[harmonic transition-state theory on RPBE//rev-vdW-DF2] reaction Ru(dmpd)2* → Ru(CH3C(CH)CHC(CH2)CH3)(dmpd)* + H* on Ru(10-15) precovered with 11.8 H per nm², 1.69 nm² cell, dmpd: 2,4-dimethylpentadienyl (remark: may be too fast, as any rise to the separated fragments isn't counted): log10 of the reaction probability per collision from the gas (300 °C, if the layer doesn't block it) = -16.1
[harmonic transition-state theory on r²SCAN+rVV10//rev-vdW-DF2] elementary step MoI4* → MoI3* + I* on O-covered Mo(110) with 10.7 preadsorbed O atoms per nm², 1.12 nm² cell (remark: the same calculation in rev-vdW-DF2 missed its lab check on clean surfaces' barriers; the layer has a lower arrangement that the search missed; the saddle has no imaginary mode on a rigid slab; the layer rearranges into a higher form than its reference, and a lower one may exist; may be too fast, as any rise to the separated fragments isn't counted): log10 of the reaction probability per collision from the gas (300 °C, if the layer doesn't block it) = 0.0